Simulation summary

monoclinic Ca1 Sb1 Si2 [P2$_1$, #4] by r2SCAN => energy above competing phases 71 meV/atom, cohesive energy 3.97 eV/atom
monoclinic Al1 Fe3 Pt8 [C2/m, #12] by r2SCAN => energy above competing phases 24 meV/atom, states at Fermi level 0.53 per eV per atom
(ClOF3)(ClF3) [P212121] by r2SCAN+rVV10 => energy above competing phases 15 meV/atom
FePO4 [C2] by r2SCAN+U => energy above competing phases 338 meV/atom
trigonal N3 Nb2 V1 [P$\bar{3}$m1, #164] by r2SCAN => energy above competing phases 45 meV/atom, states at Fermi level 0.29 per eV per atom
Sc6MnNi [Imm2] by r2SCAN => energy above competing phases 29 meV/atom, states at Fermi level 0.81 per eV per atom
orthorhombic Co1 F6 Nb1 [Cmmm, #65] by r2SCAN+U => energy above competing phases 102 meV/atom
monoclinic Ag1 Cu3 Ge2 Ni2 S8 [P2, #3] by r2SCAN => energy above competing phases 30 meV/atom, states at Fermi level 0.10 per eV per atom
hexagonal C1 Cr2 In1 [P6$_3$/mmc, #194] by r2SCAN => energy above competing phases -11 meV/atom
trigonal chromium sulfide bromide (CrSBr) [P$\bar{3}$m1, #164] by r2SCAN+rVV10 => energy above competing phases 45 meV/atom
monoclinic Al5 Ca1 P3 [Pm, #6] by r2SCAN => energy above competing phases 56 meV/atom, states at Fermi level 0.10 per eV per atom
trigonal Bi1 Co1 Ga1 O6 [P321, #150] by r2SCAN+U+rVV10 => energy above competing phases 69 meV/atom
NbCo2CdP3 [Amm2] by r2SCAN+rVV10 => energy above competing phases 52 meV/atom
Mg3NiSb [R3m] by r2SCAN+rVV10 => energy above competing phases 62 meV/atom, states at Fermi level 0.32 per eV per atom
AgCuAl2S4 [I-4] by r2SCAN => energy above competing phases 15 meV/atom
triclinic Ag1 Sb1 Te1 [P$\bar{1}$, #2] by r2SCAN+rVV10 => energy above competing phases 61 meV/atom
Mn3Ga2Si4 [Cmcm] by r2SCAN => energy above competing phases 46 meV/atom
orthorhombic Fe1 Ge3 Pd2 [Pnma, #62] by r2SCAN => energy above competing phases 52 meV/atom, states at Fermi level 0.27 per eV per atom
trigonal Bi1 Ga1 S5 Ti1 [P3, #143] by r2SCAN+rVV10 => energy above competing phases 49 meV/atom
V2MoSe6 [P63/mmc] by r2SCAN+rVV10 => energy above competing phases 4 meV/atom, cohesive energy 4.38 eV/atom
tetragonal magnesium aluminate (MgAl$_2$O$_4$) [I$\bar{4}$2m, #121] by r2SCAN => energy above competing phases 193 meV/atom
trigonal Hf1 Mn1 Zn2 [P3m1, #156] by r2SCAN => energy above competing phases 75 meV/atom, cohesive energy 3.29 eV/atom, states at Fermi level 0.52 per eV per atom
triclinic Fe4 H2 K2 Mn7 O22 [P1, #1] by r2SCAN+U => energy above competing phases 35 meV/atom
In2Ge3Sb2 [Pm] by r2SCAN+rVV10 => energy above competing phases 58 meV/atom, cohesive energy 3.35 eV/atom, states at Fermi level 0.03 per eV per atom